Calculated properties

Compound & Symmetry & System & Theory & Remark & Binding energy (positive if they attract) [eV] \\
\hline
copper & Fm$\bar{3}$m & pair of substitutional Ru and P atoms on the Cu sublattice, 108-site supercell, 2.33 Å apart, on lattice sites 2.53 Å apart, sharing 4 host neighbours & DFT-r2SCAN & this method missed its lab check on indium's pairs in Cu and Ag & 0.374 \\